Sr2AlBiO6 (space group I4/m), (100) surface, 5.6 Å film | HISS | electron affinity 3.41 eV
HfPt₂S₆ (space group R-3), sheet, 1 layer | DFT-LDA | electron affinity 4.88 eV
YCuOSe(100) surface (space group P4/nmm), 7.7 Å film | mBEEF | electron affinity 2.46 eV
UBi₂O₆(11-20) surface (space group P-3m1), 7.7 Å film | GGA-PBEsol | electron affinity 3.80 eV
Nb₂Mo₃S₇Se₃, neutral S vacancy (site 6 of 7) in a sheet, 30-atom cell | HISS (remark: doubtful) | electron affinity 6.20 eV
CoTeMoO₆, neutral O vacancy (1-fold site) in a sheet, 36-atom cell | HSE (remark: not the ground state; doubtful) | electron affinity 4.28 eV
InAlBP₃(110) surface (space group Pmn2₁), 10.5 Å film | HISS | electron affinity 4.11 eV
CuSO₄(101) surface (space group P-42c), 7.9 Å film | GGA-PBEsol | electron affinity 6.88 eV
YBiO₂I₂ (space group P4mm), sheet, 3 layers | HSEsol (remark: doubtful) | electron affinity 4.99 eV
HgZnSe₂(110) surface (space group I-42d), 10.4 Å film | GGA-PBEsol | electron affinity 4.54 eV
Cs2VF4 (space group I4/mmm), (001) surface, 21.9 Å film | HSE (remark: not the ground state) | electron affinity 0.37 eV
Hf3PtS8 (space group P2/m), sheet, 1 layer | optB88-vdW | electron affinity 5.30 eV